Within r²SCAN+rVV10, the etch step *W + *OH + HF(g) → *W-F + H2O(g) (HF turning OH into H2O; once the site has reacted with 1 HF) on adsorbate-free m-WO3(001) (surface unit cell of 1.08 nm²) is found to have a W-F distance at the transition state (a bond that the reaction forms) of 2.19 Å, a O-H distance at the transition state (a bond that the reaction forms) of 1.27 Å, a F-H distance at the transition state (a bond that the reaction breaks) of 1.10 Å, a O-W distance at the transition state (a bond that the reaction breaks) of 1.97 Å and a lower bound on the transition state's imaginary frequency of 131 cm-1.